Computed values

DFT-LDA predicts that NaHClBr [Cm] (remark: doubtful: it includes the strain energy of another functional's geometry) has an enthalpy of formation of -1.22 eV per atom.
optPBE-vdW predicts that Co3AgCu2 [P3m1] (remark: doubtful: it includes the strain energy of another functional's geometry) has an enthalpy of formation of 0.22 eV per atom.
DFT (PBEsol) gives InAlGa2As2Sb2 [Cm] an enthalpy of formation of -0.17 eV per atom.
r2SCAN meta-GGA predicts that AgAu$_{3}$In$_{4}$O$_{8}$ [R-3m, #166] has an enthalpy of formation of -1.20 eV per atom.
r2SCAN+SOC predicts that Sc4AuSe3 [P2/c] (remark: doubtful: it includes the strain energy of another functional's geometry) has an enthalpy of formation of -1.59 eV per atom.
HSE06 hybrid DFT predicts that LaZr$_{2}$Ir$_{2}$ [I4/mmm, #139] (remark: doubtful: it includes the strain energy of another functional's geometry) has an enthalpy of formation of -0.88 eV per atom.
WC predicts that CoNi$_{2}$Sn$_{4}$ [C2/m, #12] (remark: doubtful: it includes the strain energy of another functional's geometry) has an enthalpy of formation of -0.15 eV per atom.
r2SCAN+D3(BJ) gives a free-standing 2D crystal of Th$_{2}$S$_{2}$SeH$_{2}$ [R-3m, #166] (1 layer) an enthalpy of formation of -1.67 eV per atom.
PET-OMat-S (machine-learned potential) predicts that CoPtNi$_{2}$Al$_{2}$ [P4mm, #99] has an enthalpy of formation of -0.44 eV per atom.
r2SCAN meta-GGA gives SrAu$_{2}$SiSe$_{4}$ [I222, #23] an enthalpy of formation of -0.80 eV per atom.
DFT-LDA gives ZrSOI2 [P-1] (remark: doubtful: it includes the strain energy of another functional's geometry) an enthalpy of formation of -1.66 eV per atom.
WC gives SrPd$_{4}$In [F-43m, #216] (remark: doubtful: it includes the strain energy of another functional's geometry) an enthalpy of formation of -0.55 eV per atom.
DFT-LDA predicts that AuSn$_{4}$ [I4$_{1}$/a, #88] has an enthalpy of formation of -0.04 eV per atom. As measured, AuSn4 (η, Aea2) has a formation enthalpy of -38.7 kJ/mol (273 K).
HSE06 hybrid DFT predicts that Ti$_{2}$NbWCo$_{2}$ [I4/mmm, #139] (remark: doubtful: it includes the strain energy of another functional's geometry) has an enthalpy of formation of 0.03 eV per atom.
DFT-LDA predicts that a free-standing 2D crystal of bismuth(III) telluride (Bi$_{2}$Te$_{3}$) [Pnma, #62] (1 layer) (remark: doubtful: it includes the strain energy of another functional's geometry) has an enthalpy of formation of -0.07 eV per atom.
BEEF-vdW gives a free-standing 2D crystal of Ge$_{3}$Te$_{4}$ [R-3m, #166] (1 layer) an enthalpy of formation of 0.00 eV per atom.